First-principles data

Task: estimate the r2SCAN ΔSCF on r2SCAN+rVV10 geometries result for a surface Si atom (bonded to 3 Si, and to O of the adsorbate; 0.3 Å below the adsorbate-free surface's top heavy atom; one of 2 alike) beside reacted RuO4 (inserted into a surface Si-Si bond) on bare Si(100), with buckled dimers (p(2×2)) (coverage 0.85 per nm²) (remark: its lab check passed, but had no case like this; other products may be lower).
Answer: Si 2p3/2 core-level binding energy (CLBE, from the surface's pre-adsorption vacuum level, aligned to one measured peak) 104.48 eV, Si 2p3/2 core-level shift with respect to the substrate line 0.23 eV, Si 2p3/2 initial-state shift vs. the substrate line -0.02 eV and Si 2p3/2 core-level shift from the substrate line (final-state part only) 0.25 eV

Task: estimate the r2SCAN+rVV10 result for single Br atom on free-standing 1L h-BN with a four-atom vacancy of one N plus its three first neighbours (remark: r2SCAN+rVV10 missed the one such barrier measured; bonds of the sheet break open; the top is no saddle, but the path's highest minimum; a trap on the path costs more to leave; only between two bound sites, not for getting free; leaving the opening costs more).
Answer: activation energy for crossing the sheet from the site where it lands 0.00 eV

Task: estimate the binary-encounter-Bethe (BEB) theory on G0W0 levels//ωB97X-D3(BJ) result for gaseous SiI (name: iodosilylidyne radical) (remark: not checked against measurements).
Answer: electron-impact ionisation rate coefficient for Maxwellian electrons at kT = 2 eV 9.3e-16 m³/s, electron-impact ionisation rate coefficient for Maxwellian electrons at kT = 3 eV 5.3e-15 m³/s, electron-impact ionisation rate coefficient for Maxwellian electrons at kT = 5 eV 2.6e-14 m³/s and electron-impact ionisation rate coefficient for Maxwellian electrons at kT = 10 eV 9.9e-14 m³/s

Q: What does harmonic transition-state theory on rev-vdW-DF2 give for bromine transfer from SiBr2Cl* to the Sc/Si-terminated ScSi(010) surface (c < a < b axis convention) to give SiBrCl* and Br* (remark: this method missed its lab check on barriers; the saddle has no imaginary mode on a rigid slab; the barrier may be too low, as DFT didn't follow the whole path)?
A: The log10(kf/s⁻¹) at 200 °C is 12.2, the log10(kf/s⁻¹) at 300 °C is 12.2, the log10(kf/s⁻¹) at 400 °C is 12.3 and the common logarithm of the rate constant of the back reaction in s⁻¹ per site, at 300 °C and unit coverages is 0.8.

Q: What does r2SCAN+rVV10 give for sphalerite-structure Al0.67Sc0.33N:(Mg,Si) with 2.08 at.% Mg and 2.08 at.% Si relative to all cations (cell and ions relaxed to zero stress, single Al30Sc16SiMgN48 SQS cell) (remark: not checked against measurements)?
A: The lattice parameter a is 4.533 angstrom.

Task: estimate the r2SCAN+rVV10 result for the band of the rock of CH3 bonded to N (mixed with the antisymmetric deformation of CH3 bonded to N; the highest in wavenumber of 3 such; 4 modes per cell) at the reacting site after the step Hf(NMe2)4 → Hf(NMe2)3* + NMe2* on bare buckled-dimer Ge(100)-p(2×2) surface (supercell cross-section 1.3 nm²) (remark: the product may have lower forms).
Answer: ω_harm (intensity-weighted mean) 1274 cm⁻¹ and harmonic wavenumber after deuteration (H → D) 1176 cm⁻¹

Q: What does PBEsol on rescaled r2SCAN geometries give for a free-standing (001) slab, 1.17 nm thick, of TaAs (tantalum arsenide) [No. 109] (asymmetric slab of 8 atomic layers, ordered N adlayer (8.4 atoms/nm²) on the Ta-terminated top surface, 300 K, transport along the lower-conductivity in-plane <100> direction) (remark: not checked against measurements)?
A: The ballistic-limit G/W (chemical potential shift Δμ = -0.2 eV) is 6.87 G₀/nm, the ballistic-limit G/W (chemical potential shift Δμ = -0.1 eV) is 7.05 G₀/nm, the ballistic-limit G/W (chemical potential shift Δμ = +0.1 eV) is 3.69 G₀/nm and the ballistic-limit G/W (chemical potential shift Δμ = +0.2 eV) is 2.84 G₀/nm.

Task: estimate the PBEsol on HSE06 geometries result for an Os-for-In substitution (OsIn) in c-indium oxide (charge +3, spin 1, on the In site with 6 O at a mean 2.19 Å, about C2 symmetry, nucleus: O with 1 Os at 1.87 Å and 3 In at 2.34 to 2.43 Å, 1.87 Å from the atom with the most spin, mean of 2 alike).
Answer: isotropic ¹⁷O hyperfine constant A_iso -4.04 MHz, anisotropic part b of the ¹⁷O hyperfine interaction (A∥ = a_iso + 2b) 5.48 MHz, ¹⁷O quadrupole coupling constant 3.44 MHz and integrated spin magnetization in the atom's Voronoi volume 0.146 electrons

Task: estimate the r2SCAN with HSE06 band edges result for the Mn interstitial (Mn_i) in ordered Sc0.125Al0.875N [No. 8] (chemically ordered alloy, elemental reservoirs (Δμi = 0 for all species)) (remark: a lower state may be missing; not checked against measurements).
Answer: formation energy for EF in the middle of the band gap 4.44 eV and lowest-formation-energy charge state at midgap 2 e

Task: estimate the HISS result for a defect pair of a Hf-for-Al substitution and the H interstitial (Hf_Al–H_i) in α-alumina [No. 167] (overall spin moment 0 μB when the defect charge is 0, 1 μB when it is -1) (remark: such values missed their lab check).
Answer: FWHM at 0 K of the luminescence from hole capture by a centre of charge -1 0.74 eV

Task: estimate the HSE06 result for Si substituting for Al near the a-Al2O3/a-SiO2 interface (4-coordinated site (all O) in amorphous Al2O3, 1.0 Å away from interface 2) (remark: one site in one model).
Answer: net magnetic moment (spin only) in charge state +1 0.00 Bohr magnetons, d(Si–O), shortest bond of the Si atom, q = +1 1.582 angstrom and q_IAO(Si), charge state +1 1.80 e

Q: What does HSE06-D3(BJ)//r2SCAN+rVV10 with a ωB97M-V cluster correction give for the reaction O-GaEt2* + H2O2 → O-GaEt(OEt)* + H2O (oxidant's insertion; following O-H* + GaEt3 → O-GaEt2* + C2H6; the grafted Ga is bonded to one O and one OH of the surface) on α-cristobalite SiO2(101) with 4.9 single silanols per nm² (1.63 nm² cell) (remark: not checked against measurements; a higher saddle may lie on the way; the saddle covers only a later part of the step)?
A: The E_act, referenced to the start of the path is 0.86 eV, the transition-state energy relative to the separated reactants is -3.63 eV and the largest energy rise from any state to any later state along the reaction coordinate, including product desorption is 0.86 eV.

Task: estimate the r2SCAN+rVV10 result for a 4-atom Sn cluster on Ru(0001), with a full layer of H in fcc hollows (unreacted with the surface) (remark: this method missed its lab check; the heaped form may be barely stable, or a saddle).
Answer: total energy difference, heaped or upright configuration minus flat-lying configuration 1.90 eV

Q: What does r2SCAN+rVV10 give for P21/c ZrO2 with 6.25% of the cations replaced by Sn (film constrained in plane to the (111) net of the polar phase, biaxially strained by -2%, own lowest-energy orientation, alloy modeled by one Zr30Sn2O64 SQS) (remark: the monoclinic phase is strongly distorted)?
A: The crystallographic density is 5.963 g/cm3 and the effective frequency of the polar phonons is 319 cm⁻¹.

Q: What does TASK on r2SCAN+rVV10 geometries give for MoS2 (2H polytype, P63/mmc) containing 3.7×10²⁰ Te atoms per cm³ on 1% of its S lattice sites (layered bulk, neutral dopants in a periodic supercell, undoped r2SCAN+rVV10 lattice parameters, without SOC) (remark: not checked against measurements)?
A: The dopant-induced VB edge shift (host-core reference) is 0.004 eV, the spectral weight PKm(k) of the valence band edge state is 100 %, the proportion of the VBM wavefunction residing on Te is 0.3 %, the doping-induced conduction band edge shift (aligned at the host cores) is -0.015 eV, the fraction of spectral weight preserved at the conduction band edge is 98 % and the Te character of the CBM is 0.8 %.

Q: What does dielectric-dependent range-separated hybrid r2SCAN give for S_ad on free-standing ML InSe (remark: the same atoms are lower as another defect; such values missed their lab check)?
A: The E(0/-) - E_VBM is 3.19 eV, the E_CBM - E(0/-) is -0.01 eV and the Fermi-level position of the 0/-1 charge-state transition, with the vacuum level as zero is -3.75 eV.